Simulation summary

With PBEsol, we obtain for Co3Cu (No. 164) (+1.5% biaxial (11-20) strain at constant perpendicular cell length) a net moment of 1.17 μB/atom.
Calculations on CoPt (No. 221) with LAK yield a net moment of 1.27 μB/atom. When CoPt (CuAu type, P4/mmm) is measured, the saturation moment per atom is 1 μB (0 K, ordered state).
Calculations on GaVO4 (No. 152) with r²SCAN yield a net moment of 0.00 μB/atom.
With HSE06, we obtain for MnFeTi2O6 (No. 146) (at 1.5 gigapascals) a net moment of 0.10 μB/atom.
Calculations on MnSiP (No. 64) with PBE yield a net moment of 0.00 μB/atom.
With PBEsol, we obtain for MnS (No. 194) a net moment of 0.00 μB/atom.
With vdW-DF-C09, we obtain for CdCoO2 (No. 47) a net moment of 0.00 μB/atom.
With PBE, we obtain for CsMoH3 (No. 221) a net moment of 0.67 μB/atom.
With r²SCAN, we obtain for Nb4VN5 (No. 87) a net moment of 0.14 μB/atom.
With r2SCAN+rVV10, we obtain for FeCoB2 (No. 11) a net moment of 0.31 μB/atom.
Calculations on Fe6PdNi (No. 123) (-4.5% biaxial (001) strain at constant perpendicular cell length) with r²SCAN yield a net moment of 2.17 μB/atom.
With PBE, we obtain for SrNi5P3 (No. 63) a net moment of 0.00 μB/atom.
With LDA, we obtain for SbVSe4 (No. 187) a net moment of 0.13 μB/atom.
With r²SCAN, we obtain for GaVTe4 (No. 10) (uniaxial strain ∥ [001]: -1.5%) a net moment of 0.00 μB/atom.
Calculations on Na2CoSnO4 (No. 7) with r²SCAN yield a net moment of 0.38 μB/atom.
With r²SCAN, we obtain for FeNiB (No. 8) a net moment of 0.88 μB/atom.
With LDA, we obtain for VSn3S6Se2 (No. 10) ((001)-plane biaxial strain: -0.8%) a net moment of 0.06 μB/atom.
Calculations on CaCu5-type LaNi5 with LDA yield a net moment of 0.00 μB/atom.
Calculations on CoNiGe (P3m1) with PBEsol yield a net moment of 0.05 μB/atom.
Calculations on MoO2 (No. 225) with HSE06 yield a net moment of 0.67 μB/atom.
With PBE+U, we obtain for BaSrCr2O6 (No. 194) a net moment of 0.00 μB/atom.
Calculations on VIrS4 (No. 14) (at 5 gigapascals) with HSEsol yield a net moment of 0.34 μB/atom.
With PBE, we obtain for FeGe2 (No. 69) (+2% biaxial (001) strain at constant perpendicular cell length) a net moment of 0.00 μB/atom.
Calculations on VO2 (No. 139) ((100)-plane biaxial strain: -0.5%) with r²SCAN yield a net moment of 0.33 μB/atom.